Calculated properties

crystal; functional; spacing between the uppermost valence band and the next one of like spin [eV]
orthorhombic perovskite terbium orthoferrite; r²SCAN+U; 0.00